DFT results

* TiSnTaS6 [Cm], sheet, 1 layer: r2SCAN+D3(BJ) formation energy -1.04 eV per atom
* MgPbS2 [R-3m]: r²SCAN formation energy -1.13 eV per atom
* Ti2WCo3Al2Ge [Pm]: LDA (remark: doubtful: it includes the strain energy of another functional's geometry) formation energy -0.36 eV per atom
* Hf$_{3}$Ta$_{2}$Se$_{10}$ [No. 12], 2D slab, 1 ML: r2SCAN+rVV10 (remark: doubtful: it includes the strain energy of another functional's geometry) formation energy -1.19 eV per atom
* RbNaCuSb [No. 11]: HSE06 formation energy -0.39 eV per atom
* TlPbBr$_{3}$ [No. 63]: r²SCAN formation energy -1.16 eV per atom
* VCr$_{5}$ [No. 65]: r2SCAN+rVV10 (remark: doubtful: it includes the strain energy of another functional's geometry) formation energy 0.17 eV per atom
* HfZr$_{2}$N [No. 36]: PBEsol formation energy -1.02 eV per atom
* Sr$_{2}$NiH$_{5}$ [No. 107]: PBEsol formation energy -0.51 eV per atom
* Zn$_{4}$CdIn$_{3}$Ga$_{4}$ [No. 107]: PBEsol formation energy 0.05 eV per atom
* HfVW$_{2}$O$_{10}$ [No. 8]: PBEsol formation energy -2.49 eV per atom
* Mg$_{2}$SeI$_{2}$ [No. 164], 2D slab, 1 ML: SCAN+rVV10 formation energy -1.38 eV per atom
* C40 TaGe$_{2}$: PET-MAD-S 1.6 (machine-learned potential) formation energy -0.19 eV per atom
* BaW$_{3}$Se$_{3}$ [No. 176]: TPSS (remark: doubtful: it includes the strain energy of another functional's geometry) formation energy -0.65 eV per atom
* ordered CaNi$_{2}$Al$_{1.5}$Ga$_{0.5}$ [No. 21]: PBEsol formation energy -0.41 eV per atom
* Cs$_{4}$TlCl$_{5}$ [No. 79]: MACE-MPA-0 (machine-learned potential) formation energy -1.88 eV per atom